DFT results

According to DFT (LDA), the (100) surface of In2GaAl2Sb5 (space group Imm2) (d_slab = 4.5 Å) has a conduction band minimum below the vacuum level of 3.99 eV.
According to DFT (r2SCAN), the (100) surface of Mg3SSeTe (space group Imm2) (d_slab = 6.4 Å) has a conduction band minimum below the vacuum level of 2.98 eV.